Computed values

formula; space group; case; functional; remark; result; measured
GaRe₂Ta; P4/mmm; -; PET-OMat-S (machine-learned potential); without LO-TO splitting; highest zone-center phonon frequency 211 cm⁻¹; -
NiCoIrSi₆; Imm2; -; DFT-PBEsol; -; computed band gap 0.0 eV; -
NbTiPbBaO₆; I4/mmm; under 3 GPa; DFT-r2SCAN; -; "lattice constant a 5.668 Å; lattice constant c 16.03 Å; density 7.499 g/cm³; mean distance to the nearest neighbour 2.148 Å; shortest distance from O to its first shell of neighbours 1.991 Å; longest distance from O to its first shell of neighbours 2.016 Å"; -
Ta2W3Co4; P-3m1; -; EAM (force field); -; lowest optical phonon at the zone centre (negative if imaginary) 78.22 cm⁻¹; -
VMoW₂Te₈; P3m1; -; rev-vdW-DF2; -; formation energy -0.2 eV per atom; -
GaZnTi; P6₃/mmc; -; HSE12s; -; "density of states within about 0.2 eV of the Fermi level 0.227 states/eV per atom; shear modulus (Hill average) 84.27 GPa; Young's modulus (Hill average) 205.3 GPa; elastic constant C11 235.9 GPa; elastic constant C12 82.27 GPa; elastic constant C13 56.59 GPa"; -
GaInLa₄N₂; P-6m2; -; DFT-r2SCAN; -; bulk modulus 64 GPa; -
yttrium(III) chloride; Pmmn; -; DFT (LDA); -; computed band gap 3.0 eV; -
C₃₄H₂₄Se₂; C2/c; -; rVV10; -; bulk modulus 15 GPa; -
rock-salt vanadium mononitride; -; under 4 GPa; GW (G0W0@PBEsol); -; computed band gap 0.0 eV; VN (NaCl type, Fm-3m) at ambient pressure: band gap 0 eV (a metal, no gap)
Pd₇Fe₂; P-62m; -; PET-OMat-S (machine-learned potential); -; bulk modulus 148 GPa; -
InCuCo₄; F-43m; parallel spin alignment; DFT-HSE06; -; net magnetic moment 1.1 μB per atom; -